crystal  symmetry  case  method  remark  result
rhombohedral MgZn4Se2Te3  R3m, rhombohedral  under uniaxial strain of +1% in the [11-20] direction  PBEsol  -  calculated band gap 0.59 eV
monoclinic Pt3TeSe3S2  Cm, monoclinic  under biaxial strain of -1.5% in the (010) plane  PBEsol  -  DOS within ~0.2 eV of E_F 0.218 states/eV per atom; strain-induced change in total energy 3.689 meV atom⁻¹; mean in-plane stress (negative in compression) -1.806 GPa
trigonal RaMgSbH  P3m1, trigonal  lattice fixed to that of RaMgAsH  r2SCAN+SOC  -  orientationally averaged effective hole mass (harmonic average) 0.384 m_e
orthorhombic RuCo3Si8  Cmmm, orthorhombic  -  LDA  -  calculated band gap 0.00 eV
orthorhombic Sc4Al3Ge  Pmm2, orthorhombic  -  PBEsol  -  ΔE_f -0.51 eV atom⁻¹
LiNbRhTl  F-43m  -  PBEsol  doubtful  ε_s 41.1
tetragonal Nb5V2  I4/mmm, tetragonal  under biaxial strain of -1.2% in the (001) plane  SevenNet-l3i5 (machine-learned potential)  -  strain-induced change in total energy 2.197 meV atom⁻¹; mean in-plane stress (negative in compression) -1.734 GPa
K2Se5  C2/m  -  MGGAC  -  calculated direct gap E_g,dir 1.883 eV